Compound; Space group; Case; Theory; Remark; Result
the gas-phase dissociation TiH(iPr)3⁻ → TiH(iPr)2 + iPr⁻; -; -; ωB97M-V//ωB97X-D3(BJ); not checked against measurements; energy change on dissociation at 0 K 3.54 eV
the reaction AlH3(N(CH3)3)* → AlH3* + N(CH3)3* on Ir(111) precovered with 6.8 Cl per nm²; -; 1.03 nm² cell; RPBE//rev-vdW-DF2; "an adsorbed state may be short-lived; it may split as it lands; only an estimate, as no saddle converged"; activation barrier relative to the adsorbed reactant 1.25 eV
gaseous B(OMe); -; name: methoxoboron; binary-encounter-Bethe (BEB) theory on G0W0 levels//ωB97X-D3(BJ); not checked against measurements; "total electron ionization cross section at 10 eV 0.0974 Å²; total electron ionization cross section at 12 eV 0.442 Å²; total electron ionization cross section at 15 eV 1.03 Å²; total electron ionization cross section at 20 eV 2.24 Å²; total electron ionization cross section at 30 eV 4.21 Å²; total electron ionization cross section at 50 eV 5.92 Å²"
trigonal SiO2; P3_121, No. 152; mode I cleavage on (10-10), α-quartz structure, a corrugated cut whose sides interlock by 1.15 Å, with O outermost on both sides; HSE06 on r2SCAN geometries; "not checked against measurements; the slab may have begun to change phase, so it may depend on the thickness; may depend on the slab's thickness"; Griffith work of fracture after relaxation in a 1×1 in-plane cell (both fracture surfaces together) 3.15 J m-2
F-adsorbed Au(111) (θ = 6.9 F/nm², initially adsorbate-free surface); -; reaction F(g) → F(surface), 0.87 nm² cell; r2SCAN+rVV10; "this method missed its lab check; a rebuilt layer, which a real surface needn't reach"; mean energy change of the reaction on going from zero to this coverage -2.72 eV
AlN(10-10), with one NH2 on each top Al and one H on each top N; -; band of the symmetric N-H stretch of NH2 bonded to Al and Hf (one mode per cell) at the reacting site before the step N-H* + N-Hf(NH2)3* → (N)2Hf(NH2)2* + NH3 (earlier: HfCl4 binds at N-H and loses Cl as HCl, then NH3 replaces the grafted group's Cl with NH2, releasing HCl (three times)), 0.9 nm² cell; rev-vdW-DF2; not checked against measurements; absolute IR intensity A per cell (E-field perpendicular to the surface) 2.4 km/mol
polar orthorhombic (Pca21) HfO2 with N on 3.12% of the anion sites and compensating vacancies on 1.56% of the O sites; -; (001) film at -2% biaxial strain, Hf32O61N2 cell, uniform polarization reversal with oxygen crossing the cation planes, through Pbcm; r2SCAN+rVV10; -; "mean anion displacement relative to the cations 0.692 angstrom; Z* of an anion averaged over its travel -1.97 e"
otherwise H-covered Ge(001)-2×1; -; reaction GeH3SiH3(g) → GeH2SiH3* + H* (dissociative adsorption) at the two atoms of one dimer (bare Ge and bare Ge), 2.56 nm² cell; HSE06-D3(BJ)//r2SCAN+rVV10 with a ωB97M-V cluster correction; not checked against measurements; "E_ads of the unreacted molecule (negative = bound) -0.66 eV; overall reaction energy, from the separated reactants to the product -2.16 eV"